Simulation summary

According to HSE06 (partly with r2SCAN force constants) + T-matrix and Boltzmann transport, H on C's site in 3C-SiC [F-43m] (charge +3, no free-carrier scattering, 1e20 defects/cm³) (remark: the same calculation in r2SCAN missed its lab check on dopants that give free carriers; the defect's scattering is probably a little low; from a small supercell, whose images affect the defect strongly; rough, as an atom is too loosely held to be harmonic) has a lattice thermal conductivity reduction at 300 K of 66 % and a thermal resistivity increment ΔW (300 K) of 3.5 m K/kW.